{"compound": "SiO₂(101) (α-cristobalite, 4.9 single silanols/nm²)", "system": "band of the O-H stretch of hydrogen-bonded OH bonded to Si (the lower in wavenumber of 2 such; one mode per cell) at the reacting site after the step O-H* + Hf(OiPr)4 → O-Hf(OiPr)3* + iPrOH, 1.6 nm² cell", "method": "r2SCAN+rVV10", "remark": "the product may have lower forms", "average length of the bonds undergoing the stretching vibration [Å]": 0.989, "longitudinal Cartesian force constant between the bonded atoms [eV/Å²]": 37.1, "H···O hydrogen-bond length [Å]": 1.76}